Calculated properties

Q: What does rev-vdW-DF2 give for the band of the Hf-N stretch of N bonded to two C and Hf (mixed with the skeletal bend at N bonded to two C and Hf; symmetric N-C stretch of CH3 bonded to N; one mode per cell) at the reacting site before the step O-Hf(C5H5)(NMe2)(OH)* + H2O → O-Hf(C5H5)(OH)2* + HNMe2 (earlier: HfCp(NMe2)3 binds at O-H and loses NMe2 as HNMe2, then H2O replaces the grafted group's NMe2 with OH, releasing HNMe2) on alpha-cristobalite SiO2 (101) surface carrying 4.9 × 10¹⁴ single silanols/cm² (1.6 nm² cell) (remark: such values missed their lab check in r2SCAN+rVV10)?
A: The harmonic wavenumber is 529 cm-1.

Task: estimate the rev-vdW-DF2 result for the band of the rock of CH2 bonded to two C (mixed with the bend of CH bonded to two C and Ru; the lower in wavenumber of 2 such; one mode per cell) at the reacting site after the step Ru(chd)(CO)3 → Ru(chd)(CO)2* + CO (chd = 1,3-cyclohexadiene) on β-Si3N4(0001) with 6.0 NH2/nm² and 6.0 NH/nm² (1.5 nm² cell) (remark: such values missed their lab check in r2SCAN+rVV10; the product may have lower forms).
Answer: harmonic wavenumber 787 cm-1